First-principles data

formula; space group; theory; result
MoSb4O12; I4/mmm; r2SCAN+U; separation of the two highest valence bands in the VBM spin channel 0.00 eV
triclinic C12H12CuN2O7S; P-1; r2SCAN+rVV10; separation of the two highest valence bands in the VBM spin channel 0.06 eV
monoclinic CsCaMnBr5; C2/c; r2SCAN+U+rVV10; separation of the two highest valence bands in the VBM spin channel 0.00 eV
Sr2Pb2HoCu3O8; P4/mmm; DFT-r2SCAN; separation of the two highest valence bands in the VBM spin channel 0.00 eV
Cs2U3PuO12; R-3m; DFT-r2SCAN; "separation of the two highest valence bands in the VBM spin channel 0.22 eV; energy separation between the spin-up and spin-down valence-band maxima 1.20 eV"
tetragonal Cs2AuBr4; P4/mmm; r2SCAN+rVV10; separation of the two highest valence bands in the VBM spin channel 1.40 eV
monoclinic BaLa4Cr4TiO15; C2/c; r2SCAN+U; separation of the two highest valence bands in the VBM spin channel 0.00 eV
tetragonal Be2Am2SiO7; P-421m; DFT-r2SCAN; separation of the two highest valence bands in the VBM spin channel 0.00 eV
orthorhombic LiAc4RhO8; Cmmm; DFT-r2SCAN; separation of the two highest valence bands in the VBM spin channel 0.52 eV
monoclinic Li2FeSnO4; C2/c; r2SCAN+U; separation of the two highest valence bands in the VBM spin channel 0.00 eV
cubic Ra2UHfO6; Fm-3m; r2SCAN+U; separation of the two highest valence bands in the VBM spin channel 0.39 eV
miguelromeroite (Mn5(HAsO4)2(AsO4)2·4H2O); -; r2SCAN+U; "separation of the two highest valence bands in the VBM spin channel 0.00 eV; energy separation between the spin-up and spin-down valence-band maxima 0.35 eV"